pristine hexagonal La2O3(0001), band of the La-O stretch of O bonded to La and Mo (mixed with the Mo-O stretch of O bonded to three La and Mo; the higher in wavenumber of 2 such; one mode per cell) at the reacting site after the step MoO2Cl2 → MoO2Cl* + Cl*, 1.2 nm² cell by rev-vdW-DF2 (remark: not checked against measurements; the product may have lower forms) => infrared intensity (per cell, field normal to the surface) 50 km/mol
amorphous HfO2 film on amorphous InGaZn4O7, Hf atom (bonded to 5 O at 2.02 to 2.31 Å and 1 Ga at 3.13 Å; 2.0 Å from the defect's centre; 0.3 Å into the amorphous HfO2 from the interface) at an O vacancy (charge 0; 0.6 Å into the amorphous InGaZn4O7 from the interface) in a stack by hybrid DFT (HSE06) (remark: one small model of the interface) => intrinsic-atomic-orbital (IAO) charge of Hf (ground state) 1.38 e
a-InGaZnO (In:Ga:Zn = 3:1:2), O atom (bonded to 3 In and 1 Ga; 3.87 Å from the defect) at an O vacancy holding one H (charge +1; as H on metal; the missing O was bonded to 1 In and 2 Zn; nearest metals Zn at 1.9 Å, Zn at 2.0 Å, In at 2.1 Å, In at 3.3 Å and Ga at 3.4 Å) by LAK on r²SCAN geometries (remark: such values missed their lab check; a learned potential made the glass) => quadrupole coupling C_Q of ¹⁷O -2.41 MHz
ZrSi2 (zirconium disilicide) (space group Cmcm), Y_{Si}, the lowest of the inequivalent sites by PBEsol on r²SCAN geometries (remark: not checked against measurements) => solution energy (against bulk Y and bulk Si) 2.05 eV
an O vacancy near the interface of SiO2 on Si(111), 1.9 Å into the amorphous SiO2 from interface 1, at a site bonded to 2 Si, Fermi level at the VBM of Si, against O2 molecules by DFT (r2SCAN) (remark: one site in one model; not checked against measurements) => formation energy (charge 0) 5.18 eV
(0001) surface of fluorinated α-Al2O3, 15.3 bridging fluorine atoms per nm², with a further 2.9 HF per nm² adsorbed, reaction HF(g) → HF(surface, split or whole), 1.37 nm² cell by RPBE//r²SCAN+rVV10 (remark: not checked against measurements; a rebuilt layer, which a real surface needn't reach) => mean reaction energy (from zero up to this coverage) -0.50 eV, mean reaction energy (from 1.5 per nm² up to this coverage) -0.64 eV
Si(100)-(2×1), with one F on each dimer atom, N atom (in C2H6N; bonded to 2 C, and to Si of the surface) of reacted ZrCp(NMe2)3 (split into C9H17FN2Zr (with F from the slab, on F) and C2H6N (on Si)), coverage 0.85 per nm² by r²SCAN+rVV10 (remark: other products may be lower) => shortest bond length N-C 1.45 Å, longest bond length N-C 1.46 Å, bond length N-Si (to the surface) 1.72 Å, height above the adsorbate-free surface's top heavy atom 0.2 Å
amorphous ternary oxide containing gallium and zinc in a mole ratio of 1 to 5, O atom (bonded to 4 Zn; to 5 Zn without the defect; 3.18 Å from the defect) at an O vacancy holding one H (charge +1; as H on metal; the missing O was bonded to 1 Ga and 2 Zn; nearest metals Zn at 1.7 Å, Zn at 1.9 Å, Ga at 2.4 Å, Zn at 2.8 Å and Zn at 2.8 Å) by LAK on r²SCAN geometries (remark: such values missed their lab check; a learned potential made the glass) => quadrupole coupling C_Q of ¹⁷O 4.11 MHz
amorphous ternary oxide containing gallium and zinc in a mole ratio of 5 to 1, O atom (bonded to 3 Ga; 3.47 Å from the defect) at interstitial H (charge -1; as a hydroxyl; nearest metals Ga at 2.3 Å, Ga at 2.5 Å, Ga at 2.6 Å, Zn at 2.7 Å and Ga at 2.9 Å) by HSE06 on r²SCAN geometries (remark: such values missed their lab check; a learned potential made the glass; metals trap two of the electrons) => quadrupole coupling C_Q of ¹⁷O 5.37 MHz
MgO (magnesia) (space group Fm-3m), (N_{O}–F_{O}) defect complex, charge +1, spin 1/2, about C2 symmetry, nucleus: Mg with 4 O at 2.02 to 2.10 Å, 1 N at 2.10 Å and 1 F at 2.25 Å, 2.1 Å from the atom with the most spin, mean of 2 alike by DD-PBE0 on HSE06 geometries => net spin on the atom (in its Voronoi cell) 0.000 electrons
AlH2(CH3O) adsorbed on Al-terminated D023-ZrAl3(110) by RPBE//rev-vdW-DF2 (remark: the same calculation in rev-vdW-DF2 missed its lab check) => adsorption energy (negative if bound) -1.87 eV, formation energy (against Al(s), CH4(g), H2O(g) and H2(g)) -0.43 eV
amorphous SiO2 with 2.1 OSiMe3 and 2.1 OH per nm², recoil ejection of H from the surface, kick along the outward normal to the H atom, which has 1 H-O bond to the surface and lies 3.80 Å below the highest atom, 1.45 nm² cell at 0 K by r²SCAN molecular dynamics (remark: not checked against measurements; a learned potential made the glass; from the kinematics of one elastic head-on hit from behind, so not a sputtering threshold) => minimum He ion energy to give the threshold recoil 12.9 eV, minimum Ne ion energy to give the threshold recoil 45.9 eV, minimum Ar ion energy to give the threshold recoil 86.6 eV, minimum Kr ion energy to give the threshold recoil 177 eV, minimum Xe ion energy to give the threshold recoil 275 eV, minimum electron energy to give the threshold recoil 3.81 keV
the reaction HCO* → CH* + O* on Si-terminated Mo5Si3(110) by rev-vdW-DF2 => C-O distance in the transition state (breaking bond) 1.71 Å, magnitude of the transition state's imaginary frequency (rigid slab) 411 cm-1, net Bader charge on the adsorbate in the transition state -1.51 e, zero-point correction to the forward barrier -0.06 eV
a 6-layer stack of MoS2 in AbA BcB CaC AbA CaC BcB stacking, sites lettered from the bottom, anions in capitals by HSE06 on r²SCAN+rVV10 geometries (remark: not checked against measurements) => valence band maximum relative to the vacuum above (at Γ) -5.679 eV, share of the valence band maximum on layer 1 from the bottom 1 %, share of the valence band maximum on layer 2 from the bottom 8 %, share of the valence band maximum on layer 3 from the bottom 27 %, share of the valence band maximum on layer 4 from the bottom 40 %, share of the valence band maximum on layer 5 from the bottom 21 %
rock salt AlN with Ga on 12.5% of the cation sites and Gd on 12.5% of the cation sites, stress-free, one quasi-random Al36Ga6Gd6N48 cell by DFT (LDA) (remark: not checked against measurements) => lattice constant a 4.193 Å
3C-silicon carbide (space group F-43m), (H_{i}–P_{Si}) defect complex, 3C polytype, charge 0, C3v symmetry, local vibrational mode: the highest of 4 found about its light atoms, 2-fold degenerate by PBEsol at r²SCAN's lattice (remark: the defect has a further local mode, which wasn't calculated) => harmonic wavenumber 1417 cm-1